First-principles data

crystal  space group  system  functional  remark  result
reaction Al(CH3CH(CH2)CH3)3Cl* + Cu* → Al(CH3CH(CH2)CH3)2Cl* + Cu(CH3CH(CH2)CH3)* on Al/Cu-terminated θ-CuAl2(101)  -  -  RPBE//rev-vdW-DF2  only an estimate, as no saddle converged  activation energy relative to the separately adsorbed reactants 0.51 eV
reaction 13/3 Al(CH3CH(CH2)CH3)3(g) + [RuCl2(CO)3]2(g) → Ru2Al3(s) + 4/3 AlCl3(g) + 13 CH3C(CH2)CH3(g) + 6 CO(g) + 13/2 H2(g)  -  -  ωB97M(2) with measured sublimation enthalpies and rev-vdW-DF2's formation energy of the solid  the same calculation in ωB97M-V missed its lab check  reaction enthalpy ΔH at T = 298 K 6.44 eV
4H-SiC  -  pair made of a Ge-for-Si substitution and a C vacancy defect (GeSi–VC), lowest-energy configuration for each charge state  r²SCAN  not checked against measurements  lowest principal value of the defect elastic dipole, q = +2, Fermi energy at the valence-band maximum (expansion positive) -0.9 eV; elastic dipole P$_{mid}$ (intermediate eigenvalue, positive for outward expansion of the crystal), charge +2, E$_{F}$ = VBM 3.5 eV; largest elastic dipole eigenvalue at charge +2, Fermi energy at the valence-band maximum (positive if the lattice expands) 6.9 eV
a-InGaZnO$_{4}$ at a low density of 5.24 g/cm³  -  Zn atom (neighbours O at 1.94, 1.98 and 2.16 Å; H at 1.60 Å; nearest metal Zn at 2.86 Å; 1.6 Å from the defect) at an O vacancy with one H 2.8 Å away (charge -1; as H on metal; the missing O was bonded to 2 Ga and 2 Zn; the metals nearest to the vacant site are Ga at 1.5 Å, Ga at 1.6 Å, Zn at 2.5 Å, Zn at 2.8 Å and Ga at 3.6 Å)  r2SCAN ΔSCF  not checked against measurements; a learned potential made the glass; metals trap two of the electrons, and in HSE06 such forms are almost never as stable as charge +1; without the cell's charged background, about 0.2 eV higher per unit of positive charge  XPS chemical shift ΔE$_{b}$ of the Zn 2p level relative to its mean in the defect-free film -0.47 eV
S-adsorbed Ir(100) (θ = 0.9 S/nm², initially adsorbate-free surface)  -  1.18 nm² supercell  r2SCAN+rVV10  from a provisional projection  average back-bond ICOHP to Ir before surface modification (bonds that stay intact, surface Ir that receives 1 added S) -1.62 eV; average back-bond ICOHP to Ir after surface modification (unbroken bonds, surface Ir with 1 added S) -1.47 eV
amorphous In-Ga mixed oxide with a molar In-to-Ga ratio of 1:2  -  O atom (of a hydroxyl; neighbours Ga at 1.92 Å (which has 5 O), Ga at 2.04 Å (5 O); H at 0.973 Å; 0.97 Å from the defect) at interstitial H (charge +1; as a hydroxyl; nearest metals Ga at 2.4 Å, Ga at 2.4 Å, Ga at 2.7 Å, Ga at 2.8 Å and Ga at 3.0 Å), 1 eV smearing, energy calibration from the experimental ZnO peak position  LAK with a full core hole on r2SCAN geometries  not checked against measurements; a learned potential made the glass; includes a lasting rearrangement of the glass  O K-edge XAS peak cross-section (1st of 2 peaks) 1.38 Mb; maximum cross-section σ$_{max}$ of O K-edge absorption peak 2 of 2 0.94 Mb
product complex of the gas-phase protolysis NbCp(CO)4 + HCOOH → Nb(HCOO)(CO)4 + CpH  -  singlet state  ωB97X-D3(BJ)  -  H–C distance (bond formed in the reaction) 1.10 Å; H-C MBO (bond formed on reaction) 0.93
hexagonal ZnO (P63mc) in which Mo substitutes for 1.39% of the Zn (dopant concentration 5.9×10²⁰ cm⁻³)  -  without spin-orbit coupling, r2SCAN cell size and shape kept as before doping, periodically spaced neutral dopants, local point group 3m  r²SCAN  not checked against measurements  doping-induced energy shift of the lowest VBM sublevel, majority spin -0.297 eV; spectral weight of the lowest majority-spin VBM-derived level 16 %; doping-induced valence-band-edge shift ΔE$_{v}$ for the second-lowest split component (majority spin) 0.048 eV; spectral weight of the second-lowest-energy component of the split valence band maximum in the majority-spin channel 74 %
ZrHfO$_{4}$  #7  pair made of an Al-for-Hf substitution and a N-for-O substitution (AlHf–NO), polar orthorhombic phase, Hf and Zr in alternate (001) planes, charge +3, at a 3-fold site of O, C1 symmetry, local vibrational mode: the 2nd highest of 2, an asymmetric O-N-O stretch  r²SCAN  -  kinetic energy distribution (KED) fraction for the N atom in the defect 0.60; fraction of the mode's kinetic energy on one O atom 1.35 Å from the defect N atom 0.21; fraction of the mode's kinetic energy on one O atom 1.34 Å from the defect N atom 0.14
amorphous In-Ga mixed oxide with a molar In-to-Ga ratio of 1:1  -  O atom (bonded to 3 In and 1 Ga; 3.06 Å from the defect) at an O vacancy holding one H (charge +1; as H on metal; the missing O was bonded to 1 In and 2 Ga; nearest metals Ga at 1.6 Å, In at 2.2 Å, Ga at 2.8 Å, In at 3.4 Å and Ga at 3.6 Å)  r²SCAN  not checked against measurements; a learned potential made the glass; includes a lasting rearrangement of the glass; without the cell's charged background, about 0.2 eV higher per unit of positive charge; with the core hole its sign may differ  initial-state O 1s core-level binding energy shift relative to the O average in the defect-free film 0.48 eV; initial-state ΔBE(O 1s) vs. the same atom without the defect 0.22 eV
2H-AlN  -  Fe-for-Al substitution (FeAl), charge -1, spin 2, about Cs symmetry, nucleus: Al with 4 N at 1.86 to 1.90 Å, 3.05 Å from the atom with the most spin  HSE  the isotropic part lacks core polarization  smallest-magnitude principal value of the ²⁷Al hyperfine tensor 2.20 MHz; principal ²⁷Al hyperfine coupling of second-largest magnitude 2.56 MHz; largest-magnitude principal component of A(²⁷Al) 4.48 MHz
amorphous In-Zn mixed oxide with a molar In-to-Zn ratio of 1:2  -  O atom (bonded to 4 Zn; 3.15 Å from the defect) at an O vacancy (charge +2; the missing O was bonded to 5 Zn; nearest metals Zn at 2.0 Å, Zn at 2.1 Å, Zn at 2.1 Å, Zn at 2.5 Å and Zn at 2.5 Å)  r²SCAN  not checked against measurements; a learned potential made the glass; includes a lasting rearrangement of the glass; without the cell's charged background, about 0.2 eV higher per unit of positive charge; with the core hole its sign may differ  initial-state O 1s core-level binding energy shift relative to the O average in the defect-free film -0.20 eV; initial-state ΔBE(O 1s) vs. the same atom without the defect -0.04 eV
cubic Cu  #225  titanium atoms randomly occupying copper lattice sites, 2.9 for every 100 atomic sites of the perfect crystal  GGA-PBEsol  -  typical nearest-neighbor distance d(Ti–Ti) 3.96 Å; typical nearest-neighbor distance from Ti to Cu 2.54 Å; typical nearest-neighbor distance d(Cu–Cu) 2.50 Å
cubic AlOs  #221  vacancy-mediated migration of Re, substitutional on the Al site, paired with an Al vacancy, chemical potentials limited by the elemental phases or spontaneous vacancy formation, competing compounds neglected  optB86b-vdW on r2SCAN geometries  the same calculation in r2SCAN missed its lab check; diffusion in real samples may be far faster  Q with thermal equilibrium vacancies (Os-rich limit) 6.94 eV; Q with thermal equilibrium vacancies (Al-rich limit) 7.68 eV
polar Pca2₁ phase of ZrO$_{2}$ with 3.12 cat.% Sc and H on 1.56% of anion sites  -  fully relaxed, single Zr$_{31}$ScO$_{63}$H SQS  r2SCAN+rVV10  -  average transverse effective charge Z*$_{T}$ of Sc 3.93 e; average transverse effective charge Z*$_{T}$ of Zr 5.36 e; average transverse effective charge Z*$_{T}$ of O -2.69 e; average transverse effective charge Z*$_{T}$ of H -0.99 e
CH$_{3}$CCHC(a) → CH$_{2}$CCHC(a) + H(a) on the Rh(100) facet  -  -  harmonic transition-state theory on optB88-vdW//rev-vdW-DF2  the same calculation in rev-vdW-DF2 missed its lab check on barriers  log10 of the rate constant of the forward reaction in s⁻¹ at 200 °C 6.5; log10 of the rate constant of the forward reaction in s⁻¹ at 300 °C 7.6; log10 of the rate constant of the forward reaction in s⁻¹ at 400 °C 8.3; log10 of the reverse reaction rate per site in s⁻¹ at unit coverages and 300 °C 6.0